Calculated properties

Within DFT-PBEsol, the (11-20) face of In₂PSb in R-3m (t_film = 7.9 Å) (remark: doubtful) is found to have a density of states within about 0.2 eV of the Fermi energy of 0.487 states/eV per atom.

Within DFT-PBEsol, VNbO₅ in P2/m is found to have a formation energy per atom of -2.42 eV atom⁻¹.

HfPtS₄ in P2/m was studied in optB88-vdW, where its average volume per atom equals 21.0 Å^3/atom.

A neutral S monovacancy (site 4 of 8) in Zr₂WMoS₈ in P3m1 (36-atom host supercell, chemical potentials taken from the elemental phases) was studied in RPBE (remark: doubtful: it includes the strain energy of another functional's geometry), where its formation energy equals 3.04 eV.

The (100) face of Pt₂Ge₃ in Pnma (t_film = 8.2 Å) was studied in DFT (r2SCAN), where its density of states within about 0.2 eV of the Fermi energy equals 0.554 states/eV per atom.

Within DFT (r2SCAN), SiC₇ in P-42m (at a (001) biaxial strain of -1%) is found to have a computed largest spacing between adjacent energy levels near the Fermi level of 2.786 eV and a computed energy of the lowest unoccupied state relative to the highest occupied state of 2.786 eV.

Cr substituting for W in MoWS₄ in P-6m2 (+1.6% biaxial strain in the (0001) plane, 1/4 doping) was studied in PET-OMat-S (machine-learned potential) (remark: doubtful: it includes the strain energy of another functional's geometry), where its substitution energy E_sub equals 0.70 eV.

Within DFT-PBEsol, wurtzite GaSb in P63mc is found to have an average volume per atom of 28.5 Å^3/atom.